Simulation summary

rhombohedral Mg12CSe11 (R3, rhombohedral), long dopant–dopant distance
functional: r²SCAN0
calculated max. energy gap near E_F: 1.285 eV
net spin magnetic moment per cell: 4 μ_B
maximum site-projected spin moment: 1.329 μ_B

Ca2Pd6Sb (C2/m), (100) surface, 19.0 Å film
functional: r2SCAN
electronic density of states near the Fermi level (within about 0.2 eV): 0.442 states/eV per atom

tetragonal Y5InSe4 (I4/m, tetragonal), neutral yttrium monovacancy (V(Y)) (next to 1 In and 5 Se), simulation box of 30 atoms
functional: r²SCAN+SOC
electronic density of states near the Fermi level (within about 0.4 eV): 0.295 states/eV per atom

rhombohedral ScRh4Ga3(10-10) (R-3m, rhombohedral), 6.2 Å slab
functional: HSEsol
remark: doubtful: it includes the strain energy of another functional's geometry
surface formation energy: 2.14 J/m²

CoPdP (P4/nmm)
functional: r2SCAN
electronic density of states near the Fermi level (within about 0.2 eV): 0.253 states/eV per atom

Si2GeSn (Pmm2), neutral Sn vacancy (next to 2 Ge and 2 Sn), 32-atom cell
functional: HSE12s
electronic density of states near the Fermi level (within about 0.4 eV): 0.157 states/eV per atom

corundum-type diindium trisulfide(11-20), 9.9 Å slab
functional: HSE06
electron affinity χ: 5.33 eV

rhombohedral LaF2I (R-3m, rhombohedral), neutral lanthanum monovacancy (V(La)), simulation box of 32 atoms
functional: r²SCAN+D3(BJ)
net spin magnetic moment per cell: 1 μ_B
maximum site-projected spin moment: 0.220 μ_B

orthorhombic MgZn2NiO4 (Cmmm, orthorhombic)
functional: PBEsol+U
net spin moment: 0.25 Bohr magnetons per atom

monoclinic CaPtAl4 (P2_1/m, monoclinic), zinc atom occupying an aluminum lattice site (Zn(Al)) (4-fold site), site fraction 1/16
functional: r²SCAN+SOC
remark: doubtful: it includes the strain energy of another functional's geometry
ΔE_sub: 0.60 eV

cubic MgLaYAl (F-43m, cubic), cerium atom occupying a lanthanum lattice site (Ce(La)), site fraction 1/8
functional: MACE-MPA-0 (machine-learned potential)
ΔE_sub: 0.33 eV

LaRuIn4, slab model of the (001) surface, ~15 Å thick, indexed on the ordered crystal's axes
functional: HSE06
calculated energy band gap: 0.00 eV

hexagonal V2W (P6_3/mmc, hexagonal)
functional: r²SCAN+SOC
volume: 14.1 Å^3/atom

monoclinic NbCuTe2(001) (P2_1/m, monoclinic), 20.6 Å slab
functional: PBEsol
work function Φ: 4.16 eV

monoclinic V10Mn (C2/m, monoclinic)
functional: r2SCAN
lattice constant a: 13.92 Å
length of lattice vector b: 4.160 Å
c: 4.911 Å
density: 6.590 g cm⁻³
mean distance to the closest neighbouring atom: 2.518 Å
β (conventional cell): 90.15 °

tetragonal CoPd4Al5(101) (P4/mmm, tetragonal), 11.6 Å slab
functional: PBEsol
net spin moment: 0.02 Bohr magnetons per atom